Calculations on monoclinic AuBi2GeSe5 (P2/m, monoclinic) with r2SCAN+rVV10 (remark: without LO-TO splitting) yield a highest phonon wavenumber at q = 0 (without LO–TO splitting) of 239 1/cm.

With DFT (PBEsol), we obtain for Mo2Zn9Al3 (P-3m1) a direction-averaged CLTE (PBEsol, full QHA, T = 300 K) of 12.1 ×10⁻⁶ K⁻¹, a proportion of the expansion from γ > 0 modes offset by γ < 0 modes at room temperature in PBEsol of 0.0 % and a mismatch of mean αL(300 K) with 21 × 10⁻⁶ K⁻¹ (DFT-PBEsol) of 9.5 ×10⁻⁶ K⁻¹.

Calculations on monoclinic CClY (C2/m, monoclinic) with r2SCAN+rVV10 yield a formation energy from the elements of -1.46 eV atom⁻¹.

Calculations on Ba2Bi3 (Immm) with r2SCAN+rVV10 yield a r2SCAN full-QHA average linear CTE at room temperature of 24.0 ×10⁻⁶ K⁻¹ and a magnitude of negative relative to positive mode contributions to the thermal expansion coefficient at room temperature (r2SCAN) of 0.0 %.

Calculations on orthorhombic FHSr (Pnma, orthorhombic) with optB86b-vdW yield a mean atomic volume of 15.2 Å³/atom.

With DFT (r2SCAN), we obtain for Na2PbSCl2 (I4/mmm) a static dielectric constant κ of 110.4.

With r2SCAN+rVV10, we obtain for Mg2InAlTe4 (I-42m) a formation energy from the elements of -0.64 eV atom⁻¹.

Calculations on orthorhombic Ca3Pt (Cmcm, orthorhombic) with DFT (LDA) yield a formation energy from the elements of -0.63 eV atom⁻¹.

Calculations on monoclinic ordered Sb2Te1.5Se1.5 (Cm, monoclinic) with rev-vdW-DF2 yield a volumetric mass density of 6.09 g/cm3 and an energy relative to the most stable decomposition products of 4 meV atom⁻¹.

Calculations on rhombohedral Bi2Pd2Sb (R3m, rhombohedral) with DFT (r2SCAN) yield a volumetric mass density of 10.11 g/cm3, an energy relative to the most stable decomposition products of 29 meV atom⁻¹, an E_coh of 3.32 eV atom⁻¹ and a DOS(EF) of 0.35 per eV per atom.

Calculations on rhombohedral Cd2P2Se6 (R-3, rhombohedral) with r2SCAN+rVV10 yield a maximum phonon frequency ω_max at the Gamma point (no NAC) of 461 1/cm, a frequency ω of the phonon with the highest Raman intensity of 218 1/cm, an absolute Raman efficiency of the dominant line at wavenumbers greater than 50 cm⁻¹ of 3352.9 10⁻⁹ per cm and steradian, a total Raman scattering efficiency above 50 cm⁻¹ (excluding LO modes) of 9474.7 10⁻⁹ per cm and steradian and an area of the strongest Raman peak normalized to the total area above 50 cm⁻¹ (LO phonons omitted) of 35 %.

Calculations on cubic F6K3Tl (Pn-3, cubic) with DFT (r2SCAN) yield a formation energy from the elements of -2.64 eV atom⁻¹.

Calculations on trigonal BaI6Pb2 (P-31m, trigonal) with r2SCAN+rVV10 (remark: without LO-TO splitting) yield a highest phonon wavenumber at q = 0 (without LO–TO splitting) of 113 1/cm.

Calculations on TaOI2F (Immm) with r2SCAN+rVV10 yield a formation energy from the elements of -1.93 eV atom⁻¹.

With DFT (r2SCAN), we obtain for inverse perovskite Ca3NTl a room-temperature resistivity of 33.1 μΩ cm.

With r2SCAN, from the optical spectrum, we obtain for orthorhombic Ge4Li4Y3 (Immm, orthorhombic) a conduction-electron plasma energy of 2.81 eV.

With DD-RSH-CAM with spin-orbit coupling, we obtain for tetragonal AlLiTe2 (I-42d, tetragonal) an offset of the lowest direct gap above the band gap calculated with DD-RSH-CAM of 0.00 eV.

Calculations on cubic Al6Cd4O12Se (I-43m, cubic) with DFT (r2SCAN) yield a volumetric mass density of 4.16 g/cm3, an energy relative to the most stable decomposition products of -11 meV atom⁻¹ and an E_coh of 5.28 eV atom⁻¹.

Calculations on Cs2AgBiBr6 (Fm-3m) with r2SCAN+rVV10, averaged at 300 K yield an average hole effective mass of 0.41 m_0.

Calculations on trigonal SnY2Zn3 (P3m1, trigonal) with DFT (r2SCAN) yield a net spin moment of 0.00 μB/atom.

Calculations on rhombohedral Li2Mg2Pt (R-3m, rhombohedral) with r2SCAN+rVV10 yield a mean atomic volume of 16.7 Å³/atom.

With hybrid DFT (HSE06), we obtain for wurtzite-derived BeN2Si a computed bandgap energy of 6.46 eV.

With DFT (r2SCAN), we obtain for Zr3ReIn2 (P4/mmm) a volumetric mass density of 9.15 g/cm3, an energy relative to the most stable decomposition products of 35 meV atom⁻¹ and a DOS(EF) of 0.45 per eV per atom.

Calculations on Heusler ScNi2Sn (Fm-3m) with DFT (r2SCAN) yield a phonon-limited resistivity at room temperature along the most conductive direction (r2SCAN) of 42.13 μΩ cm, a ratio of the largest to the smallest principal resistivity calculated with r2SCAN of 1, a phonon contribution to the resistivity at 77 K (Ziman formula, r2SCAN meta-GGA) of 8.34 μΩ cm, a temperature coefficient of resistivity (TCR) due to electron-phonon scattering at room temperature, calculated with r2SCAN of 0.35 % per K, a Drude relaxation time at room temperature (r2SCAN) of 7.4 fs and a ħω_p (r²SCAN) of 3.95 eV.

Calculations on monoclinic MoO3·2H2O (P2_1, monoclinic) with hybrid DFT (HSE06) yield a computed bandgap energy of 3.56 eV.

With hybrid DFT (HSE06), we obtain for orthorhombic AsCs2GeSb (Pbam, orthorhombic) a computed bandgap energy of 1.14 eV.

Calculations on hexagonal Cd5PtTh3 (P-62m, hexagonal) with DFT (r2SCAN) yield a mean atomic volume of 25.0 Å³/atom.

With r2SCAN+rVV10, we obtain for GaOCl (Pca21) a frequency of the softest optical mode at the Brillouin-zone center of 28 1/cm and a highest zone-centre vibrational frequency including the LO shift of 735 1/cm.

With DFT (r2SCAN), we obtain for cubic Ba2LuNbO6 (Fm-3m, cubic) a formation energy from the elements of -3.41 eV atom⁻¹.

Calculations on orthorhombic Na2O3Si (Cmc2_1, orthorhombic) with r2SCAN+rVV10 yield a net spin moment of 0.00 μB/atom.

With Boltzmann equation in r2SCAN, we obtain for orthorhombic Ba2GaLaO5 (Ima2, orthorhombic) (temperature: 300) an average κL (r2SCAN, 300 K) of 1.56 W/mK, a lowest directional κL at room temperature (r2SCAN, phonon BTE) of 1.42 W/mK, a ratio of κL in the most conductive direction to that in the least conductive at room temperature (Boltzmann transport, r²SCAN) of 1.22, an average phonon broadening relative to mode frequency at room temperature from the BTE with the r2SCAN functional of 4.9 % and a relative coherence contribution to the lattice thermal conductivity at room temperature (BTE, r2SCAN) of 31 %.

With hybrid DFT (HSE06), we obtain for KNaB2O4 (R3) a computed lowest direct bandgap of 6.01 eV.